Compound & Case & Functional & Remark & Log10 of the reaction probability per collision from the gas (300 °C, if the layer doesn't block it) \\
\hline
dissociation of adsorbed IrF6 into adsorbed IrF5 and F on F-precovered Ir(211) (11.0 F atoms per nm²) & slab cell with a surface area of 1.09 nm² & harmonic transition-state theory on rev-vdW-DF2 & this method missed its lab check on clean surfaces' barriers; the barrier may be too high, as the path starts above the reactants' lowest state; the layer rearranges into a higher form than its reference, and a lower one may exist; a lower path, on which other bonds change too, may exist; may be too fast, as any rise to the separated fragments isn't counted & -6.9 \\